[SevenNet-l3i5 (machine-learned potential)] rhombohedral BaSrNF in No. 160: bulk modulus = 43 GPa
[PET-MAD-S 1.6 (machine-learned potential)] orthorhombic PtPdGe2 in No. 31: bulk modulus = 130 GPa
[DFT (PBE)] tetragonal FeNi2 in No. 139: bulk modulus = 190 GPa
[MACE-MPA-0+D3(BJ) (machine-learned potential)] hexagonal In2TeSe in No. 186: bulk modulus = 25 GPa